Calculations on ScGaN₂ in R-3m, no. 166 (under uniaxial strain of +2% in the [0001] direction, other dimensions fixed) with r2SCAN yield an avg. NN distance rNN of 2.185 Å, a minimum distance from Ga to its nearest neighbors of 2.169 Å and a largest Ga–ligand distance in the first coordination shell of 2.169 Å.